Simulation summary

Calculations on the reaction O-H* + Mo(NtBu)2(NMe2)2 → O-Mo(NtBu)2(NMe2)* + HNMe2 (Mo(NtBu)2(NMe2)2 = bis(tert-butylimido)bis(dimethylamido)molybdenum) at a full inhibitor layer of trimethoxy(propyl)silane (bound by Si(nPr)(OMe)3 + H* → SiC5H13O2* + CH4O; 2.8 per nm²) on amorphous SiO2 with 4.1 OH per 100 Å² of surface (1.45 nm² surface unit cell, gas-phase pressure of 10 Pa) with transition-state theory on rev-vdW-DF2//r2SCAN+rVV10 (remark: not checked against measurements; from a constrained structure, not a true saddle; one patch of a glass that a learned potential made; the final products' energy is unknown; the slab has a lower form; with estimated vibrations) yield a log10 of the site-normalized net reaction rate in s⁻¹ at 150 °C, with competing channels neglected of -64.3, a log10 of the site-normalized net reaction rate in s⁻¹ at 250 °C, with competing channels neglected of -53.5 and a log10 of the site-normalized net reaction rate in s⁻¹ at 350 °C, with competing channels neglected of -46.2.